## gaseous CoBr3⁻, anion of: cobalt tribromide
ωB97M-V//ωB97X-D3(BJ) results
ground-state spin multiplicity (2S + 1): 4